First-principles data

Calculations on LaMg2In [No. 216] with r2SCAN yield a plasma frequency of 3.33 eV, a root-mean-square Fermi velocity of 6.00 ×10⁵ m/s and a bulk resistivity × electron mean free path of 28.1 ×10⁻¹⁶ Ω m².
With r2SCAN, we obtain for Pd2AgBi [No. 123] a Pd 4d PDOS per atom integrated over occupied states of 9.4, a mean energy of the filled palladium 4d states measured from the Fermi level of -2.57 eV, an Ag 4d PDOS per atom integrated over occupied states of 9.8, a mean energy of the filled silver 4d states measured from the Fermi level of -4.52 eV, a Bi 6s PDOS per atom integrated over occupied states of 1.8 and a mean energy of the filled bismuth 6s states measured from the Fermi level of -10.81 eV.
Calculations on C36H30N4 [No. 2] with r²SCAN + SOC yield a magnitude of the valence-band spin splitting of 0.00 meV, a valence-band linear Rashba/Dresselhaus spin-splitting coefficient of 0.00 eV Å, a CB spin splitting of 0.00 meV and a spin-splitting parameter α of the conduction band of 0.00 eV Å.
With r2SCAN, we obtain for Ni2Pt [No. 63] a plasma frequency of 5.79 eV, a root-mean-square Fermi velocity of 3.84 ×10⁵ m/s, a bulk resistivity × electron mean free path of 7.13 ×10⁻¹⁶ Ω m², a minimum plasma energy ħω_p of 5.59 eV, a max. plasma freq. of 6.13 eV and a ρλ along the most favorable axis of 6.31 ×10⁻¹⁶ Ω m².
With r2SCAN, we obtain for La8Au2In [No. 12] a N(EF) of 0.83 per eV per atom.
With r²SCAN shifted to the HSE06 gap + SOC, we obtain for Cs2KTaPo4 [I-42m] a refractive index n (λ → ∞) of 2.47, an electronic part of the relative permittivity (εel) of 6.12, a n(589 nm) of 2.89, an optical anisotropy Δn in the long-wavelength limit of 0.030, a double refraction for 589 nm light of 0.081 and a direct-transition absorption onset at α = 1 × 10⁴ cm⁻¹ of 1.37 eV.
With r2SCAN, we obtain for Sr2NiZn3 [No. 25] an interband contribution to ε2 at 3 eV of 5.0 and an interband contribution to ε2 at 5 eV of 2.2.
With r2SCAN, we obtain for Pd2CuSn [No. 225] a L* (CIELAB colour) of 78, an a* value of -1, a CIELAB b* (+ yellow, − blue) of 22 and a chroma C* of 22.
Calculations on SrCoI4 [I41/amd] with r²SCAN+U+rVV10 yield an enthalpy of formation of -1.05 eV per atom.
Calculations on Pd2Al [No. 62] with r2SCAN yield a mean net atomic charge of Pd from Bader analysis of -0.95 e and a mean net atomic charge of Al from Bader analysis of 1.91 e.
With r2SCAN, we obtain for NaBiWMoO8 [No. 82] a m* of holes parallel to the (001) plane of 1.1 m_0.
Calculations on Fe5Co [No. 164] with r2SCAN yield a magnetization M of 2.50 μB per atom.
Calculations on Mg7Pd2In2 [No. 71] with r2SCAN yield an unscreened free-carrier plasma energy ħω_p of 6.17 eV, a smallest eigenvalue of the unscreened plasma frequency tensor of 5.74 eV, an energy of the lowest plasmon mode of 11.84 eV, a localized surface plasmon resonance quality factor −ε1/ε2 at 633 nm of 0.26, an αs (opaque sample) of 27 % and a VLT (10 nm film) of 16 %.
With r²SCAN+U shifted to the HSE06 gap, we obtain for NaLiMoF6 [No. 15] a refractive index n (λ → ∞) of 1.53, an electronic part of the relative permittivity (εel) of 2.33, a n(589 nm) of 1.54, an optical anisotropy Δn in the long-wavelength limit of 0.051, a double refraction for 589 nm light of 0.059 and a direct-transition absorption onset at α = 1 × 10⁴ cm⁻¹ of 5.47 eV.
With HSE06, we obtain for α-strontium carbodiimide [No. 62] a calculated electronic band gap of 4.84 eV.
With r2SCAN, we obtain for Ba5Sr2Au [No. 36] an enthalpy of formation of -0.17 eV per atom.